Calculated properties

Crystal	Symmetry	Method	K0 [GPa]
Mo₂CoP₂	Pnma	DFT-r2SCAN	233
LuThN2	I41/amd	DFT-r2SCAN	182
ordered Cs₀.₅K₀.₅SnF₃	Fm3̄m	DFT-r2SCAN	47
CsNaZrO₃	Cmcm	r²SCAN+rVV10	61
Ba2RhIrN2	P-3m1	r²SCAN+rVV10	71
Cu₂BeBS₄	I4̄	DFT-PBE	97
ScNbN₂	P6₃/mmc	DFT-r2SCAN	279
BaAgO₂Br	Fmmm	r²SCAN+rVV10	50
Rb₂Pd₃Se₄	Fddd	r²SCAN+rVV10	27
YAgSi	P-62m	DFT-r2SCAN	94
V3AlC	Pm-3m	DFT-r2SCAN	169
Au5Hg2P6	C2/m	r²SCAN+rVV10	90